Simulation summary

When LiZrIrGe [F-43m] is calculated with vdW-DF-cx, the formation energy from the elements is -0.75 eV/atom.

We ran HSE06 on SnMgPd [F-43m] and found that its formation energy from the elements is -0.64 eV/atom.